At the PBE0-D3(BJ)//ωB97X-D3(BJ) level, the gas-phase ion-pair formation e⁻ + n-C3F7 → C2F4⁺ + CF3⁻ + e⁻ (parent molecule: heptafluoropropyl radical) (remark: not checked against measurements) shows a thermochemical threshold energy at 0 K of 9.91 eV.
At the ωB97M-V//ωB97X-D3(BJ) level, the gas-phase dissociative ionization e⁻ + MoCp2F2 → MoCpF2⁺ + Cp + 2 e⁻ (remark: not checked against measurements; a ground state's spin is unsure) shows a thermochemical threshold energy at 0 K of 9.58 eV.
At the B2GP-PLYP-D3(BJ)//ωB97X-D3(BJ) level, the reaction FeOF<sub>2</sub>(g) + e⁻ → FeOF⁺(g) + F(g) + 2e⁻ (remark: not checked against measurements; spin-contaminated; an electronic state is unsure; a ground state's spin is unsure) shows a thermochemical threshold energy at 0 K of 13.74 eV.
At the PBE0-D3(BJ)//ωB97X-D3(BJ) level, the gas-phase dissociative ionization e⁻ + ZrF4(NH3) → ZrF3(NH3)⁺ + F + 2 e⁻ (remark: not checked against measurements) shows a thermochemical threshold energy at 0 K of 12.58 eV.
According to r²SCAN-D4//ωB97X-D3(BJ), formation of the (CF<sub>3</sub>)<sub>2</sub>CCH⁺ fragment ion via e⁻ + (CF<sub>3</sub>)<sub>2</sub>C=CH<sub>2</sub> → (CF<sub>3</sub>)<sub>2</sub>CCH⁺ + H + 2e⁻ in the gas phase (parent molecule: hexafluoroisobutene) has a thermochemical threshold energy at 0 K of 14.27 eV.
According to ωB97M-V//ωB97X-D3(BJ), the gas-phase dissociative electron attachment e⁻ + Ir(acac)(C2H4) → Ir(C2H4) + acac⁻ (acac: acetylacetonato) (remark: not checked against measurements) has a thermochemical threshold energy at 0 K of 0.95 eV.
At the PBE0-D3(BJ)//ωB97X-D3(BJ) level, the gas-phase dissociative ionization e⁻ + Te(vinyl)Cl → TeCl + C2H3⁺ + 2 e⁻ (remark: not checked against measurements) shows a thermochemical threshold energy at 0 K of 11.30 eV.
According to PBE0-D3(BJ)//ωB97X-D3(BJ), the gas-phase dissociative electron attachment e⁻ + ZrF4(NCMe) → ZrF3(NCMe) + F⁻ (NCMe: acetonitrile) (remark: not checked against measurements) has a thermochemical threshold energy at 0 K of 3.33 eV.
According to B2GP-PLYP-D3(BJ)//ωB97X-D3(BJ), the gas-phase dissociative electron attachment e⁻ + GaMe2(dmae) → GaMe(dmae) + CH3⁻ (dmae: 2-dimethylaminoethoxo) (remark: not checked against measurements) has a thermochemical threshold energy at 0 K of 3.32 eV.
At the PBE0-D3(BJ)//ωB97X-D3(BJ) level, the gas-phase dissociative ionization e⁻ + n-C4F9 → 1-C4F8⁺ + F + 2 e⁻ (parent molecule: nonafluorobutyl radical) (remark: not checked against measurements) shows a thermochemical threshold energy at 0 K of 12.60 eV.
At the ωB97M-V//ωB97X-D3(BJ) level, the RhCl2⁺ + OH + 2e⁻ channel in electron ionization of gas-phase RhCl2(OH) (remark: not checked against measurements; a ground state's spin is unsure) shows a thermochemical threshold energy at 0 K of 12.43 eV.
According to PBE0-D3(BJ)//ωB97X-D3(BJ), the gas-phase dissociative ionization e⁻ + CH2SiMe3 → CH3Si(CH)(CH3)2⁺ (rearranged) + H + 2 e⁻ (parent molecule: trimethylsilylmethyl radical) (remark: not checked against measurements) has a thermochemical threshold energy at 0 K of 9.96 eV.
At the PBE0-D3(BJ)//ωB97X-D3(BJ) level, dissociative electron attachment to gas-phase AsOCl<sub>3</sub> yielding AsOCl<sub>2</sub>⁻ + Cl (remark: not checked against measurements) shows a thermochemical threshold energy at 0 K of -1.30 eV.
At the r²SCAN-D4//ωB97X-D3(BJ) level, the gas-phase dissociative ionization e⁻ + GaH2(NHMe) → GaH(NHMe)⁺ + H + 2 e⁻ (remark: not checked against measurements) shows a thermochemical threshold energy at 0 K of 10.16 eV.
At the r²SCAN-D4//ωB97X-D3(BJ) level, the gas-phase dissociative electron attachment e⁻ + MgCpBr → MgBr⁻ + Cp (remark: not checked against measurements) shows a thermochemical threshold energy at 0 K of 1.97 eV.
At the PBE0-D3(BJ)//ωB97X-D3(BJ) level, dissociative electron attachment to gas-phase BHI<sub>2</sub> yielding BHI⁻ + I (remark: not checked against measurements) shows a thermochemical threshold energy at 0 K of 2.55 eV.
At the r²SCAN-D4//ωB97X-D3(BJ) level, the gas-phase dissociative ionization e⁻ + Al(O2CH)3 → Al(O2CH)2 + O2CH⁺ (rearranged) + 2 e⁻ (remark: not checked against measurements) shows a thermochemical threshold energy at 0 K of 13.45 eV.
According to CCSD(T)//ωB97X-D3(BJ), the F⁻ + SiHClBr⁺ ion-pair channel of gas-phase SiHFClBr under electron impact (remark: not checked against measurements) has a thermochemical threshold energy at 0 K of 10.97 eV.
According to ωB97M-V//ωB97X-D3(BJ), H⁻ formation from CF<sub>3</sub>CH=CF<sub>2</sub> by gas-phase DEA with CF<sub>3</sub>CCF<sub>2</sub> as the neutral co-product (parent molecule: 1,1,3,3,3-pentafluoropropene) (remark: not checked against measurements) has a thermochemical threshold energy at 0 K of 4.32 eV.
According to B2GP-PLYP-D3(BJ)//ωB97X-D3(BJ), the reaction CClI<sub>3</sub>(g) + e⁻ → CClI<sub>2</sub>⁺(g) + I(g) + 2e⁻ (remark: this method's mean absolute error is over its lab check's limit) has a thermochemical threshold energy at 0 K of 9.18 eV.
At the r²SCAN-D4//ωB97X-D3(BJ) level, the PF3⁺ + RhCl(PF3) + 2e⁻ fragmentation channel of gas-phase RhCl(PF3)2 under electron impact (remark: not checked against measurements; a ground state's spin is unsure) shows a thermochemical threshold energy at 0 K of 13.28 eV.
At the ωB97M-V//ωB97X-D3(BJ) level, CHF<sub>2</sub>⁻ formation through loss of neutral CH<sub>3</sub> in DEA to gaseous CH<sub>3</sub>CHF<sub>2</sub> (parent molecule: 1,1-difluoroethane) (remark: not checked against measurements) shows a thermochemical threshold energy at 0 K of 3.39 eV.
At the B2GP-PLYP-D3(BJ)//ωB97X-D3(BJ) level, the InCl<sub>3</sub>⁺ + PH<sub>3</sub> + 2e⁻ channel in electron ionization of gas-phase InCl<sub>3</sub>(PH<sub>3</sub>) (remark: not checked against measurements) shows a thermochemical threshold energy at 0 K of 11.78 eV.
At the B2GP-PLYP-D3(BJ)//ωB97X-D3(BJ) level, the gas-phase dissociative ionization e⁻ + Ru(C2H4)(CO)2 → Ru(C2H4)(CO)⁺ + CO + 2 e⁻ (remark: not checked against measurements) shows a thermochemical threshold energy at 0 K of 9.25 eV.